Computed values

Task: estimate the HSE result for C1 Se3 Y4 [I4/mmm, tetragonal].
Answer: calculated band gap 0.00 eV

Task: estimate the r²SCAN result for Ag1 Mn2 Zr3 [P4/mmm, tetragonal].
Answer: unscreened plasma energy of free electrons 4.70 eV, least unscreened plasma energy over polarisations 4.20 eV, lowest plasmon 13.97 eV, plasmonic quality −ε1/ε2 at 633 nm 0.29, sunlight absorbed by an opaque piece 40 % and daylight through a 10 nm film 27 %

Task: estimate the r²SCAN result for NZP (NaZr2(PO4)3).
Answer: mean Bader charge (Na) 0.92 e, mean Bader charge (Zr) 2.82 e, mean Bader charge (P) 3.92 e and mean Bader charge (O) -1.53 e

Q: What does r²SCAN give for SrNi2Sn2 [Fddd]?
A: The nearest neighbours (Ni–Sn) is 2.51 Å and the nearest neighbours (Sr–Ni) is 3.24 Å.

Q: What does r²SCAN give for Ta11Ru [Immm]?
A: The states at the Fermi level per eV per atom of its element (Ta 5d) is 0.87 and the states at the Fermi level per eV per atom of its element (Ru 4d) is 0.41.

Q: What does HSE give for Bi2 Ga1 Mn1 O6 [P1, triclinic]?
A: The sizes of the largest moments within atomic spheres (Mn) is 3.31 μB.

Q: What does r²SCAN give for P2 Pd7 Sn2 Sr1 [C2/m, monoclinic]?
A: The field gradient Vzz (Sr) is 5.71 ×10²¹ V/m², the field gradient's asymmetry (Sr) is 0.80, the quadrupole coupling size (Sr) is 42.1 MHz, the highest NQR line (Sr) is 6.64 MHz, the field gradient Vzz (Sn) is -15.2 ×10²¹ V/m² and the field gradient's asymmetry (Sn) is 0.02.

Q: What does GW (G0W0 from r2SCAN) give for O12 W1 Y6 [R-3, rhombohedral]?
A: The calculated least direct gap is 5.26 eV, the quasiparticle weight at valence top is 0.77, the quasiparticle weight at conduction bottom is 0.79, the calculated band gap with spin-orbit coupling is 5.11 eV and the calculated least direct gap with spin-orbit coupling is 5.15 eV.

Task: estimate the r2SCAN shifted to the HSE06 gap result for Co2 In1 Nb2 Sb1 [I-42d, tetragonal].
Answer: refractive index at long wavelengths 4.72, electronic permittivity 22.2, refractive index at 589 nm 7.45, birefringence at long wavelengths 0.006, birefringence at 589 nm 0.032 and onset of direct absorption at 1 per μm 1.15 eV

Task: estimate the r²SCAN result for Au1 Ga8 Mg2 [P4/mmm, tetragonal].
Answer: nearest neighbours (Au–Ga) 2.66 Å, nearest neighbours (Ga–Ga) 2.81 Å and nearest neighbours (Mg–Ga) 2.88 Å

Task: estimate the r2SCAN+rVV10 result for Ag1 Nb2 P1 S10 [C2/c, monoclinic].
Answer: field gradient Vzz (Ag) 10.7 ×10²¹ V/m², field gradient's asymmetry (Ag) 0.46, field gradient Vzz (P) 1.44 ×10²¹ V/m² and field gradient's asymmetry (P) 0.72

Q: What does r²SCAN give for Ag9InGa2 [P4/mmm]?
A: The volume is 17.4 Å³ per atom.

Q: What does HSE give for LaHfSe3 [C2/m]?
A: The calculated band gap is 0.00 eV.

Q: What does r²SCAN give for Ni1 P2 Sc2 [P63/mmc, hexagonal]?
A: The interband ε2 (3 eV) is 11 and the interband ε2 (5 eV) is 8.8.

Task: estimate the r²SCAN result for MnNi5As [P4/mmm].
Answer: magnetic moment 0.71 μB per atom

Task: estimate the r²SCAN result for YTiB4 [P6/mmm].
Answer: reflectance (450 nm) 45 %, reflectance (550 nm) 45 %, reflectance (633 nm) 43 % and reflectance (650 nm) 43 %

Q: What does r2SCAN+U give for Cl5 Na1 U1 [C2/c, monoclinic]?
A: The distance to the next valence band of its spin is 0.00 eV.

Task: estimate the r2SCAN+rVV10 result for Br1 Cs1 I2 Pb1 [I4/mcm, tetragonal].
Answer: hole mass (in the ab plane) 0.20 m_e and hole mass (along c) 0.24 m_e

Task: estimate the r²SCAN result for P3 Sc1 Zn3 [P63/mmc, hexagonal].
Answer: distance to the next valence band 0.00 eV

Task: estimate the r²SCAN result for In1 Nb6 Sn1 [Amm2, orthorhombic].
Answer: nearest neighbours (Nb–Nb) 2.80 Å, nearest neighbours (Nb–In) 2.86 Å and nearest neighbours (Nb–Sn) 2.87 Å

Task: estimate the r²SCAN result for Ag2 Ga1 Sr1 [Pnma, orthorhombic].
Answer: nearest neighbours (Ag–Ga) 2.68 Å and nearest neighbours (Sr–Ag) 3.23 Å

Q: What does r²SCAN give for Ba1 K1 O4 Ta1 [I4mm, tetragonal]?
A: The electrons per atom (filled shells, O 2p) is 5.1 and the band centre from the valence band top (filled shells, O 2p) is -1.87 eV.

Q: What does r²SCAN give for As1 Au1 Sb1 [P213, cubic]?
A: The electrons per atom (filled shells, Au 5d) is 9.5, the band centre from the Fermi level (filled shells, Au 5d) is -5.48 eV, the electrons per atom (filled shells, Sb 5s) is 1.8, the band centre from the Fermi level (filled shells, Sb 5s) is -9.38 eV, the electrons per atom (filled shells, Sb 5p) is 3.2 and the band centre from the Fermi level (filled shells, Sb 5p) is -3.59 eV.

Q: What does r²SCAN give for Ca2 Ga1 Ge2 Rh5 [P4/mbm, tetragonal]?
A: The field gradient Vzz (Ca) is -2.57 ×10²¹ V/m², the field gradient's asymmetry (Ca) is 0.80, the quadrupole coupling size (Ca) is 2.54 MHz, the highest NQR line (Ca) is 0.506 MHz, the field gradient Vzz (Ga) is 4.10 ×10²¹ V/m² and the field gradient's asymmetry (Ga) is 0.00.

Task: estimate the r2SCAN+rVV10 shifted to the HSE06 gap result for C13H7Cl3O3 [P-1, triclinic].
Answer: refractive index at long wavelengths 1.88, electronic permittivity 3.52, refractive index at 589 nm 1.96, birefringence at long wavelengths 0.473, birefringence at 589 nm 0.579 and Abbe number 12

Task: estimate the r²SCAN result for Cu10Mn2Sb4S13 [I-42m].
Answer: mean Bader basin volume (Cu) 14.0 Å³, mean Bader basin volume (Mn) 14.1 Å³, mean Bader basin volume (Sb) 24.1 Å³ and mean Bader basin volume (S) 22.8 Å³

Task: estimate the r²SCAN result for Au1 F8 Tl2 [C2/m, monoclinic].
Answer: electron mass (at 25° from [10−1]) 0.39 m_e, electron mass (along b) 0.46 m_e and electron mass (at 7° from [101]) 0.47 m_e

Task: estimate the r2SCAN+rVV10 result for ordered ReTe1.5S0.5 [P-1, triclinic].
Answer: energy above hull 38 meV/atom, cohesive energy 4.70 eV/atom, density 9.08 g/cm³ and formation energy with spin-orbit coupling -0.235 eV/atom

Q: What does r²SCAN give for Ba2 Cl4 Cu4 O11 Te4 [P-1, triclinic]?
A: The formation energy is -1.42 eV per atom.

Task: estimate the r2SCAN+U result for Ce1 Cs1 I6 Na2 [R3, rhombohedral].
Answer: volume 45.5 Å³ per atom

Q: What does r2SCAN + SOC give for Ge1 Hg2 S4 [I-4, tetragonal]?
A: The valence spin splitting is 2 meV, the conduction spin splitting is 0.00 meV and the conduction spin splitting coefficient α is 0.05 eV Å.

Task: estimate the r2SCAN+U result for Mn1 O7 Sb1 Y2 [Imma, orthorhombic].
Answer: hole mass (along c) 0.95 m_e, hole mass (along b) 4.0 m_e and hole mass (along a) 6.6 m_e